Calculated properties

[r²SCAN] NbMo6S8 (niobium molybdenum sulfide) (space group P1): density = 5.47 g/cm³, energy relative to competing phases = 35 meV/atom, cohesive energy = 5.08 eV per atom, DOS(EF) = 0.17 per eV per atom
[r²SCAN] Ca-Ni-In compound CaNi2In2 (space group C2/m): magnetic moment per atom = 0.0 Bohr magnetons per atom
[r²SCAN] Li-Ca compound Li8Ca (space group I4/mmm), (100) facet: surface formation energy = 0.5 J/m²
[r²SCAN] NaCa14Ru(O2)16 (space group C2/m): ΔEf = -1.9 eV per atom
[r²SCAN+U+rVV10] NiV2O6 (nickel(II) metavanadate) (space group C2/m): density = 4.44 g/cm³, energy relative to competing phases = 11 meV/atom
[r²SCAN] Zn2Ti4N3 (space group P-3m1), (0001) surface: work function φ = 4.4 eV
[r²SCAN+rVV10] GaTaW8Se3S15 (space group P-3m1): ΔEf = -0.8 eV per atom
[HSE] CdZn6O7 (cadmium zinc oxide) (space group R3): theoretical minimum direct energy gap = 2.08 eV, density = 5.87 g/cm³, energy relative to competing phases = 23 meV/atom